Compound  Symmetry  Functional  Calculated largest eigenvalue gap in the neighborhood of the Fermi level [eV]  Calculated electronic gap between occupied and empty levels [eV]
SnSi7  P2/m  LAK  0.779  0.779